Computed values

Crystal & Space group & Case & Method & Remark & Result \\
\hline
YSbSe$_4$ & #7 & - & HSE06+D3 & - & calculated bandgap energy 0.92 eV \\
Bi$_2$Po$_2$S & #166 & - & r2SCAN+D4 & - & ΔH$_f$ -0.27 eV atom⁻¹ \\
Bi$_4$In$_3$ZnNa & #215 & (221) facet & r2SCAN+rVV10 & - & E$_{surf}$ 0.52 J/m² \\
BiCrO3 & Pnma & - & r2SCAN+U with spin-orbit coupling & - & magnetic canting angle θ 1.33 degrees; weak ferromagnetic moment per magnetic atom 0.058 μ_B \\
GaCo$_3$C & #221 & - & r²SCAN & - & maximum on-site magnetic moment 0.99 μ_B; saturation magnetic polarisation J$_s$ 0.65 T; magnitude of the spin polarisation of the Fermi-level density of states 2 %; magnetic energy difference ΔE = E$_{other}$ − E$_{FM}$ (lowest-energy other order) 17 meV per magnetic atom \\
tetragonal BaBi$_2$Ge & I$\bar{4}$2d & - & r2SCAN+rVV10 & - & bulk modulus K 30 GPa \\
Ti2NbAl & Cmcm & - & r²SCAN & - & ΔH$_f$ -0.30 eV atom⁻¹ \\
Ag3InGeO5 & P-1 & - & r²SCAN & - & volumetric mass density 7.22 g/cm³; energy relative to the most stable decomposition products 70 meV per atom; cohesive energy E$_c$ 3.93 eV atom⁻¹; density of states at the Fermi energy 0.03 per eV per atom \\
Fe$_3$MoY$_2$ & #166 & - & r²SCAN & - & calculated bandgap energy 0.00 eV \\
Zn2InCrS5 & Pm & - & r2SCAN+rVV10 & the magnetic order is undecided & net spin moment 0.33 Bohr magnetons per atom \\
Ti2RuSi & P31m & - & r²SCAN & - & volumetric mass density 6.35 g/cm³; energy relative to the most stable decomposition products 68 meV per atom; cohesive energy E$_c$ 5.87 eV atom⁻¹; density of states at the Fermi energy 0.38 per eV per atom \\
AgMoBaP$_3$ & #11 & - & r²SCAN & - & ΔH$_f$ -0.40 eV atom⁻¹ \\